Computed values

| compound | system | theory | minimum Al–O interatomic distance in charge state -1 [Å] | off-center displacement of Al (charge state -1) [Å] |
|---|---|---|---|---|
| hexagonal La₂O₃ | Al_La | DD-RSH-CAM | 1.77 | 0.87 |